Compound	Symmetry	Theory	Remark	Volume per atom [Å³/atom]
FeIr$_2$Rh$_2$	Cm	HISS	not the ground state	13.6